Task: estimate the r2SCAN+rVV10 result for rhombohedral RuSc6NaI12 in R3, #146.
Answer: modulus of elasticity in shear 12 GPa and Young's modulus 28 GPa

Task: estimate the r²SCAN result for tetragonal IrRuTi2 in P4/mmm, #123.
Answer: modulus of elasticity in shear 96 GPa and Young's modulus 254 GPa

Q: What does r²SCAN give for tetragonal BiY2O2 in I4/mmm, #139?
A: The modulus of elasticity in shear is 36 GPa and the Young's modulus is 94 GPa.

Task: estimate the r²SCAN result for orthorhombic Cu3Bi2LaO3S3 in Pmmn, #59.
Answer: modulus of elasticity in shear 41 GPa and Young's modulus 108 GPa

Task: estimate the r2SCAN+rVV10 result for orthorhombic GaMg2LiTe4 in Pmn21, #31.
Answer: modulus of elasticity in shear 13 GPa and Young's modulus 35 GPa

Q: What does r²SCAN give for rhombohedral Zr2HfScN4 in R-3m, #166?
A: The modulus of elasticity in shear is 168 GPa and the Young's modulus is 412 GPa.

Task: estimate the r²SCAN result for tetragonal ULa2O3Te2 in P4/nmm, #129.
Answer: modulus of elasticity in shear 41 GPa and Young's modulus 105 GPa

Q: What does r2SCAN+U+rVV10 give for CuCrO4 in P-1?
A: The modulus of elasticity in shear is 26 GPa and the Young's modulus is 62 GPa.

Q: What does r²SCAN give for 4H-GaAs?
A: The modulus of elasticity in shear is 47 GPa and the Young's modulus is 117 GPa.
In experiments on GaAs (F-43m), the shear modulus is 48.7 GPa and the Young's modulus is 119 GPa (single crystal).

Q: What does r²SCAN give for LiCu2PS4 in Pmn21?
A: The modulus of elasticity in shear is 29 GPa and the Young's modulus is 75 GPa.

Q: What does r²SCAN give for monoclinic Ti4ScN4 in P2/c, #13?
A: The modulus of elasticity in shear is 142 GPa and the Young's modulus is 350 GPa.

Q: What does r²SCAN give for orthorhombic VTaK2N4 in Pbca, #61?
A: The modulus of elasticity in shear is 37 GPa and the Young's modulus is 93 GPa.